Computed values

With DD-r2SCAN, we obtain for Ir on Ga's site in InGaZnO4 [P2/m] (with its cations ordered, net spin 1 μB at charge +3 and 0 μB at charge +2) (remark: such values missed their lab check) a vertical transition energy for radiative electron capture, initial charge state +3 of 2.65 eV and a vertical optical transition energy for hole ionization at q = +3 of 1.43 eV.

With LAK + Boltzmann transport with a constant mean free path, we obtain for orthorhombic SnTiSb [Fddd, no. 70] (r2SCAN structure, axes a < b < c) (remark: the same calculation in r2SCAN missed its lab check; the mean Hall coefficient's sign depends on the scattering that is assumed) an ordinary RH at 295 K (H ∥ a, low-field limit, negative if electron-like) of 4.82 ×10⁻¹⁰ m³/C, a low-field ordinary Hall constant at 295 K for a field applied along the b direction (positive if hole-like) of -1.23 ×10⁻¹⁰ m³/C, a weak-field ordinary Hall constant at 295 K for a c-axis field (positive if hole-like) of 2.86 ×10⁻¹⁰ m³/C and a direction-averaged initial slope dρ_H/dB of the ordinary Hall resistivity at 295 K (negative if electron-like) of 2.15 ×10⁻¹⁰ m³/C.